First-principles data

compound & space group & method & average volume per atom [Å³/atom] \\
\hline
RbCuRuCl6 & C2 & r2SCAN+rVV10 & 27 \\
Tl$_2$AgNpS$_4$ & No. 10 & r2SCAN & 25 \\